Crystal  Space group  Case  Functional  Remark  Result
2H-AlN  -  +1.2% shear strain between [0001] and [11-20]  r²SCAN  -  directionally averaged hole effective mass (harmonic mean) 0.708 m0; total energy per atom referenced to zero strain 0.581 meV atom⁻¹; shear stress σ_s 1.490 GPa
vacancy-ordered double perovskite SnCs2Br6  Fm-3m  -  PBEsol  doubtful  directionally averaged hole effective mass (harmonic mean) 1.119 m0